Computed values

Nb7V2O9 (P4/mmm), double counting: following, bands: r2scan, kelvin: 600 by r²SCAN+DMFT at 600 K, paramagnetic → DMFT gap in the paramagnetic phase 0.0 eV, local magnetic moment at long times in dynamical mean-field theory 1.71 μ_B, DMFT instantaneous local magnetic moment 2.3 μ_B
V-Mn compound V₂Mn₃ (C2/m), double counting: fixed, bands: pbesol, kelvin: 600 by PBEsol+DMFT at 600 K with a fixed double counting, paramagnetic → DMFT gap in the paramagnetic phase 0.0 eV, DMFT mass enhancement 1/Z 2.63, electronic specific heat coefficient γ per formula unit from dynamical mean-field theory 52.3 mJ/(mol K²), maximum persistent local moment μ_loc (one Cartesian component, paramagnetic DMFT) 1.49 μ_B, maximum root-mean-square z component of the instantaneous local moment in DMFT 2.56 μ_B
sodium zirconium titanium selenide NaZr₂TiSe₆ (P3̄1m), double counting: fixed, bands: pbesol, kelvin: 600 by PBEsol+DMFT at 600 K with a fixed double counting, paramagnetic → DMFT gap in the paramagnetic phase 0.0 eV, DMFT mass enhancement 1/Z 1.54, electronic specific heat coefficient γ per formula unit from dynamical mean-field theory 23.3 mJ/(mol K²), maximum persistent local moment μ_loc (one Cartesian component, paramagnetic DMFT) 0.62 μ_B, maximum root-mean-square z component of the instantaneous local moment in DMFT 1.53 μ_B
TiMoMnRu₃Ga₂ (Cmme), double counting: fixed, bands: pbesol, kelvin: 600 by PBEsol+DMFT at 600 K with a fixed double counting, paramagnetic → DMFT gap in the paramagnetic phase 0.0 eV, DMFT mass enhancement 1/Z 2.26, electronic specific heat coefficient γ per formula unit from dynamical mean-field theory 36.3 mJ/(mol K²), maximum persistent local moment μ_loc (one Cartesian component, paramagnetic DMFT) 1.44 μ_B, maximum root-mean-square z component of the instantaneous local moment in DMFT 2.40 μ_B
Hf-Mn-In compound Hf₂MnIn (P4/mmm), double counting: fixed, bands: pbesol, kelvin: 600 by PBEsol+DMFT at 600 K with a fixed double counting, paramagnetic → DMFT gap in the paramagnetic phase 0.0 eV, DMFT mass enhancement 1/Z 1.11, electronic specific heat coefficient γ per formula unit from dynamical mean-field theory 4.8 mJ/(mol K²), local magnetic moment at long times in dynamical mean-field theory 0.18 μ_B, maximum root-mean-square z component of the instantaneous local moment in DMFT 1.78 μ_B
Cr3CoNiGeC (F-43m), double counting: fixed, bands: r2scan, kelvin: 600 by r²SCAN+DMFT at 600 K with a fixed double counting, paramagnetic → DMFT gap in the paramagnetic phase 0.0 eV, maximum persistent local moment μ_loc (one Cartesian component, paramagnetic DMFT) 0.98 μ_B, maximum root-mean-square z component of the instantaneous local moment in DMFT 2.26 μ_B
Ti-Mn-Ga compound Ti₄MnGa₃ (P4/mmm), double counting: fixed, bands: r2scan, kelvin: 600 by r²SCAN+DMFT at 600 K with a fixed double counting, paramagnetic → DMFT gap in the paramagnetic phase 0.0 eV
titanium vanadium carbide TiV₂C (P4/nmm), double counting: fixed, bands: r2scan, kelvin: 600 by r²SCAN+DMFT at 600 K with a fixed double counting, paramagnetic → DMFT gap in the paramagnetic phase 0.0 eV, DMFT mass enhancement 1/Z 1.23, electronic specific heat coefficient γ per formula unit from dynamical mean-field theory 10.4 mJ/(mol K²), maximum persistent local moment μ_loc (one Cartesian component, paramagnetic DMFT) 0.27 μ_B, maximum root-mean-square z component of the instantaneous local moment in DMFT 1.86 μ_B
cubic CoSe2 (Pa-3), j: 0.64, double counting: fixed, bands: r2scan, kelvin: 600 by r²SCAN+DMFT at 600 K with J = 0.64 eV and a fixed double counting, paramagnetic → DMFT gap in the paramagnetic phase 0.0 eV, maximum persistent local moment μ_loc (one Cartesian component, paramagnetic DMFT) 0.62 μ_B, maximum root-mean-square z component of the instantaneous local moment in DMFT 1.41 μ_B; vs experiment: CoSe2 (pyrite, Pa-3): band gap 0 eV (a metal, no gap)
calcium lanthanum nickel nitride Ca₂La₇Ni₃N₉ (C2/m), double counting: fixed, bands: pbesol, kelvin: 600 by PBEsol+DMFT at 600 K with a fixed double counting, paramagnetic → DMFT gap in the paramagnetic phase 0.0 eV, DMFT mass enhancement 1/Z 2.85, electronic specific heat coefficient γ per formula unit from dynamical mean-field theory 107.3 mJ/(mol K²), maximum persistent local moment μ_loc (one Cartesian component, paramagnetic DMFT) 0.62 μ_B, maximum root-mean-square z component of the instantaneous local moment in DMFT 1.11 μ_B
lanthanum cobalt boride LaCo₁₄B₂ (I4/mmm), double counting: fixed, bands: pbesol, kelvin: 600 by PBEsol+DMFT at 600 K with a fixed double counting, paramagnetic → DMFT gap in the paramagnetic phase 0.0 eV, DMFT mass enhancement 1/Z 2.06, electronic specific heat coefficient γ per formula unit from dynamical mean-field theory 185.1 mJ/(mol K²), maximum persistent local moment μ_loc (one Cartesian component, paramagnetic DMFT) 0.78 μ_B, maximum root-mean-square z component of the instantaneous local moment in DMFT 1.63 μ_B
1T-VSe₂, double counting: fixed, kelvin: 600 by PBEsol+DMFT at 600 K with a fixed double counting, paramagnetic → DMFT gap in the paramagnetic phase 0.0 eV, DMFT mass enhancement 1/Z 1.70, electronic specific heat coefficient γ per formula unit from dynamical mean-field theory 12.5 mJ/(mol K²), maximum persistent local moment μ_loc (one Cartesian component, paramagnetic DMFT) 0.70 μ_B, maximum root-mean-square z component of the instantaneous local moment in DMFT 1.95 μ_B
Co-Pd-Zn compound Co₄Pd₄Zn (I4/mmm), double counting: fixed, bands: pbesol, kelvin: 600 by PBEsol+DMFT at 600 K with a fixed double counting, paramagnetic → DMFT gap in the paramagnetic phase 0.0 eV, DMFT mass enhancement 1/Z 3.46, electronic specific heat coefficient γ per formula unit from dynamical mean-field theory 174.6 mJ/(mol K²), maximum persistent local moment μ_loc (one Cartesian component, paramagnetic DMFT) 1.34 μ_B, maximum root-mean-square z component of the instantaneous local moment in DMFT 1.80 μ_B
Mn-Ru compound MnRu₃ (Pmmn), double counting: fixed, bands: pbesol, kelvin: 600 by PBEsol+DMFT at 600 K with a fixed double counting, paramagnetic → DMFT gap in the paramagnetic phase 0.0 eV, DMFT mass enhancement 1/Z 1.61, electronic specific heat coefficient γ per formula unit from dynamical mean-field theory 14.6 mJ/(mol K²), maximum persistent local moment μ_loc (one Cartesian component, paramagnetic DMFT) 1.03 μ_B, maximum root-mean-square z component of the instantaneous local moment in DMFT 2.44 μ_B
Ti15FeC15N (R-3m), double counting: fixed, bands: pbesol, kelvin: 600 by PBEsol+DMFT at 600 K with a fixed double counting, paramagnetic → DMFT gap in the paramagnetic phase 0.0 eV, DMFT mass enhancement 1/Z 1.53, electronic specific heat coefficient γ per formula unit from dynamical mean-field theory 39.5 mJ/(mol K²), maximum persistent local moment μ_loc (one Cartesian component, paramagnetic DMFT) 0.98 μ_B, maximum root-mean-square z component of the instantaneous local moment in DMFT 1.88 μ_B
hafnium chromium gallium nitride Hf₃Cr₂GaN (Fd3̄m), double counting: fixed, bands: r2scan, kelvin: 600 by r²SCAN+DMFT at 600 K with a fixed double counting, paramagnetic → DMFT gap in the paramagnetic phase 0.0 eV, local magnetic moment at long times in dynamical mean-field theory 1.82 μ_B, DMFT instantaneous local magnetic moment 2.71 μ_B
La9Co2Bi9 (I4/mmm), double counting: fixed, bands: r2scan, kelvin: 600 by r²SCAN+DMFT at 600 K with a fixed double counting, paramagnetic → DMFT gap in the paramagnetic phase 0.0 eV, maximum persistent local moment μ_loc (one Cartesian component, paramagnetic DMFT) 1.14 μ_B, maximum root-mean-square z component of the instantaneous local moment in DMFT 1.62 μ_B
iron gallium sulfide Fe₄GaS₈ (F4̄3m), j: 1.05, double counting: fixed, bands: pbesol, kelvin: 600 by PBEsol+DMFT at 600 K with J = 1.05 eV and a fixed double counting, paramagnetic → DMFT gap in the paramagnetic phase 0.0 eV, DMFT mass enhancement 1/Z 1.50, electronic specific heat coefficient γ per formula unit from dynamical mean-field theory 36.2 mJ/(mol K²), maximum persistent local moment μ_loc (one Cartesian component, paramagnetic DMFT) 0.44 μ_B, maximum root-mean-square z component of the instantaneous local moment in DMFT 1.84 μ_B
titanium manganese hydride Ti₄Mn₄H (I4/mmm), double counting: fixed, bands: r2scan, kelvin: 600 by r²SCAN+DMFT at 600 K with a fixed double counting, paramagnetic → DMFT gap in the paramagnetic phase 0.0 eV, DMFT mass enhancement 1/Z 1.42, electronic specific heat coefficient γ per formula unit from dynamical mean-field theory 24.6 mJ/(mol K²), maximum persistent local moment μ_loc (one Cartesian component, paramagnetic DMFT) 0.51 μ_B, maximum root-mean-square z component of the instantaneous local moment in DMFT 1.95 μ_B
Cr2Th3N6 (I4/mmm), u: 5.4, double counting: following, bands: pbesol, kelvin: 600 by PBEsol+DMFT at 600 K with U = 5.4 eV, paramagnetic → DMFT gap in the paramagnetic phase 0.0 eV, maximum persistent local moment μ_loc (one Cartesian component, paramagnetic DMFT) 1.77 μ_B, maximum root-mean-square z component of the instantaneous local moment in DMFT 2.45 μ_B
zirconium manganese germanide Zr₂Mn₃Ge (P6₃/mmc), double counting: fixed, kelvin: 600 by r²SCAN+DMFT at 600 K with a fixed double counting, paramagnetic → DMFT gap in the paramagnetic phase 0.0 eV, maximum persistent local moment μ_loc (one Cartesian component, paramagnetic DMFT) 1.60 μ_B, maximum root-mean-square z component of the instantaneous local moment in DMFT 2.57 μ_B
Ta-W-Fe compound TaWFe₆ (R3̄m), double counting: fixed, bands: r2scan, kelvin: 600 by r²SCAN+DMFT at 600 K with a fixed double counting, paramagnetic → DMFT gap in the paramagnetic phase 0.0 eV, maximum persistent local moment μ_loc (one Cartesian component, paramagnetic DMFT) 0.86 μ_B, maximum root-mean-square z component of the instantaneous local moment in DMFT 1.97 μ_B
strontium osmium oxide Sr₂Os₂O₇ (Fd3̄m), double counting: following, bands: r2scan, kelvin: 600 by r²SCAN+DMFT at 600 K, paramagnetic → DMFT gap in the paramagnetic phase 0.0 eV, local magnetic moment at long times in dynamical mean-field theory 0.96 μ_B, DMFT instantaneous local magnetic moment 1.91 μ_B
CoPd7Ga4 (P21/m), double counting: fixed, bands: pbesol, kelvin: 600 by PBEsol+DMFT at 600 K with a fixed double counting, paramagnetic → DMFT gap in the paramagnetic phase 0.0 eV, DMFT mass enhancement 1/Z 1.82, electronic specific heat coefficient γ per formula unit from dynamical mean-field theory 27.8 mJ/(mol K²), maximum persistent local moment μ_loc (one Cartesian component, paramagnetic DMFT) 0.97 μ_B, maximum root-mean-square z component of the instantaneous local moment in DMFT 1.64 μ_B
Ca2CoPd2Si (C2/m), double counting: fixed, bands: pbesol, kelvin: 600 by PBEsol+DMFT at 600 K with a fixed double counting, paramagnetic → DMFT gap in the paramagnetic phase 0.0 eV, DMFT mass enhancement 1/Z 1.70, electronic specific heat coefficient γ per formula unit from dynamical mean-field theory 16.7 mJ/(mol K²), maximum persistent local moment μ_loc (one Cartesian component, paramagnetic DMFT) 0.58 μ_B, maximum root-mean-square z component of the instantaneous local moment in DMFT 1.39 μ_B
ScFe4Ga8 (I4/mmm), double counting: fixed, bands: r2scan, kelvin: 600 by r²SCAN+DMFT at 600 K with a fixed double counting, paramagnetic → DMFT gap in the paramagnetic phase 0.0 eV, maximum persistent local moment μ_loc (one Cartesian component, paramagnetic DMFT) 1.16 μ_B, maximum root-mean-square z component of the instantaneous local moment in DMFT 2.01 μ_B
lanthanum niobium oxide LaNb₂O₆ (Pnma), double counting: following, bands: pbesol, kelvin: 600 by PBEsol+DMFT at 600 K, paramagnetic → DMFT gap in the paramagnetic phase 0.0 eV, DMFT mass enhancement 1/Z 1.30, electronic specific heat coefficient γ per formula unit from dynamical mean-field theory 10.2 mJ/(mol K²), maximum persistent local moment μ_loc (one Cartesian component, paramagnetic DMFT) 0.20 μ_B, maximum root-mean-square z component of the instantaneous local moment in DMFT 1.41 μ_B
Cr2Ga2C (P63/mmc), double counting: fixed, bands: r2scan, kelvin: 600 by r²SCAN+DMFT at 600 K with a fixed double counting, paramagnetic → DMFT gap in the paramagnetic phase 0.0 eV, DMFT mass enhancement 1/Z 1.32, electronic specific heat coefficient γ per formula unit from dynamical mean-field theory 9.6 mJ/(mol K²), maximum persistent local moment μ_loc (one Cartesian component, paramagnetic DMFT) 0.29 μ_B, maximum root-mean-square z component of the instantaneous local moment in DMFT 1.95 μ_B
Co-Ni compound Co₁₂Ni (R3̄), double counting: fixed, bands: pbesol, kelvin: 600 by PBEsol+DMFT at 600 K with a fixed double counting, paramagnetic → DMFT gap in the paramagnetic phase 0.0 eV, DMFT mass enhancement 1/Z 2.22, electronic specific heat coefficient γ per formula unit from dynamical mean-field theory 176.7 mJ/(mol K²), maximum persistent local moment μ_loc (one Cartesian component, paramagnetic DMFT) 0.77 μ_B, maximum root-mean-square z component of the instantaneous local moment in DMFT 1.62 μ_B
molybdenum manganese aluminum germanide Mo₂MnAlGe₅ (C2), double counting: fixed, bands: pbesol, kelvin: 600 by PBEsol+DMFT at 600 K with a fixed double counting, paramagnetic → DMFT gap in the paramagnetic phase 0.0 eV, maximum persistent local moment μ_loc (one Cartesian component, paramagnetic DMFT) 0.40 μ_B, maximum root-mean-square z component of the instantaneous local moment in DMFT 2.01 μ_B
ScMo3Mn2Ru6Ga4 (R-3m), double counting: fixed, bands: pbesol, kelvin: 600 by PBEsol+DMFT at 600 K with a fixed double counting, paramagnetic → DMFT gap in the paramagnetic phase 0.0 eV, DMFT mass enhancement 1/Z 2.10, electronic specific heat coefficient γ per formula unit from dynamical mean-field theory 56.8 mJ/(mol K²), maximum persistent local moment μ_loc (one Cartesian component, paramagnetic DMFT) 1.35 μ_B, maximum root-mean-square z component of the instantaneous local moment in DMFT 2.38 μ_B
calcium nickel nitride CaNiN (P4₂/mmc), double counting: fixed, bands: r2scan, kelvin: 600 by r²SCAN+DMFT at 600 K with a fixed double counting, paramagnetic → DMFT gap in the paramagnetic phase 0.0 eV, maximum persistent local moment μ_loc (one Cartesian component, paramagnetic DMFT) 0.21 μ_B, maximum root-mean-square z component of the instantaneous local moment in DMFT 1.06 μ_B